Calculated properties

compound	space group	functional	inverse screening length μ [Å⁻¹]
Ba2YInTe5	Cmc2_1, orthorhombic	a fit to the RPA's screening (on r²SCAN's bands)	1.15